DFT results

When chalcopyrite CuBS$_2$(110) (t$_{film}$ = 7.0 Å) is calculated with PET-MAD-S 1.6 (machine-learned potential), the surface formation energy is 0.4 J/m². We ran DFT (PBEsol) on orthorhombic TiTaAl$_4$(010) [Amm2] (t$_{film}$ = 7.9 Å) (remark: doubtful: it includes the strain energy of another functional's geometry) and found that its surface formation energy is 2.0 J/m². When hcp ruthenium metal(0001) (t$_{film}$ = 17.2 Å) is calculated with DFT (PBEsol), the surface formation energy is 3.0 J/m². When the (010) surface of TaW [Cmmm] (9.2 Å film) is calculated with PET-OMAD-S (machine-learned potential), the surface formation energy is 3.0 J/m².